DFT results

- N_Se defect in a free-standing 1T-SnSe2 monolayer: r2SCAN+rVV10 (remark: a lower bound, as the guest's own compounds aren't counted; not checked against measurements) neutral-state formation energy, Sn-rich, relative to N2 gas for N 2.14 eV, neutral-state formation energy, Se-rich, relative to N2 gas for N 2.70 eV
- amorphous InGaZnO4, Zn atom (bonded to 5 O; 3.64 Å from the defect) at interstitial H (charge -1; as a hydroxyl; nearest metals Zn at 2.4 Å, Zn at 2.5 Å, Ga at 2.5 Å, Ga at 2.5 Å and In at 2.8 Å): HSE06 on r2SCAN geometries (remark: such values missed their lab check; a learned potential made the glass; metals trap two of the electrons, and in HSE06 such forms are almost never as stable as charge +1) ⁶⁷Zn quadrupolar coupling constant C_Q 31.3 MHz